{"formula": "Nb5Si3B", "sg": "P63/mcm", "xc": "DFT (r2SCAN)", "elastic shear modulus [GPa]": 136, "E [GPa]": 336}
{"formula": "(001)-oriented Sr₂CaTeO₆ surface", "sg": "P2₁/c, #14", "xc": "DFT (r2SCAN)", "remark": "from the mean of two faces 1.1 eV apart; about 1.5 eV less on a face of like energy", "EA (semi-local DFT) [eV]": 0.98, "E_vac − E_VBM (semilocal DFT) [eV]": 5.39}
{"formula": "(331)-oriented pyrochlore mercury pyroantimonate surface", "xc": "DFT-PBEsol", "surface energy σ [J/m^2]": 1.28}
{"formula": "NaCHN₄·H₂O", "sg": "Pmma, #51", "xc": "hybrid DFT (HSE06)", "calculated smallest valence-to-conduction band separation at the same k-point [eV]": 6.08}
{"formula": "AgIn₃Sb₂Te₂", "sg": "P4̄m2, #115", "xc": "the study of doping limits (r2SCAN+rVV10, against HSE06's band edges)", "n-type Fermi-level limit below E_C [eV]": -0.27, "E_pin(p-type) − E_VBM [eV]": 0.18, "minimum of the electron and hole doping limits [eV]": -0.27}
{"formula": "CaZn15O16", "sg": "Cm", "xc": "B3LYP", "net magnetization [μB per atom]": 0.00}
{"formula": "CaHf4N5", "sg": "I4/m", "case": "(001) surface", "xc": "DFT (r2SCAN)", "work function Φ [eV]": 1.78}
{"formula": "(112̄2)-oriented Ti₂Co₃Sn surface", "sg": "P3̄m1, #164", "xc": "DFT (r2SCAN)", "work function Φ [eV]": 3.96}